G₀W₀@HSE06 run on rock-salt scandium nitride, start: HSE06 finished: least direct gap by G0W0 from HSE06 = 2.45 eV, excess of the least direct gap over the band gap by G0W0 from HSE06 = 1.07 eV [experiment: smallest direct gap = 2.1 eV (rock-salt)]
r²SCAN run on ScCo4Zn (F-43m) finished: density = 7.44 g/cm³, cohesive energy = 4.23 eV/atom, states at Fermi level = 0.981 per eV per atom
r²SCAN run on Sr3CrOsO7 (I4mm) finished: magnetic moment = 0.00 μB/atom
r²SCAN run on LiOs2 (P-3m1) finished: density = 14.98 g/cm³, cohesive energy = 5.64 eV/atom, states at Fermi level = 0.81 per eV per atom
r²SCAN run on La(SeO4)Br (Pc) finished: formation energy = -1.85 eV/atom
r²SCAN run on hexagonal tricobalt nitride finished: volume = 9.7 Å³/atom
r2SCAN+rVV10 run on Cs2Th2O5 (C2/m) finished: density = 6.89 g/cm³, cohesive energy = 6.30 eV/atom
r²SCAN run on vanadium ditelluride (R3m) finished: density = 6.18 g/cm³, energy above competing phases = 130 meV/atom, cohesive energy = 3.48 eV/atom